DFT results

Calculations on MgCu5Au6 [No. 71] with r²SCAN yield a mean imaginary part of the interband dielectric function from 800 to 2500 nm of 12.
With r²SCAN, we obtain for ZrIrPtIn [No. 119] a mean imaginary part of the interband dielectric function from 800 to 2500 nm of 32.
Calculations on GdPd [No. 63] with r²SCAN yield a mean imaginary part of the interband dielectric function from 800 to 2500 nm of 24.
Calculations on MnRh5Ga4 [No. 123] with r²SCAN yield a mean imaginary part of the interband dielectric function from 800 to 2500 nm of 25.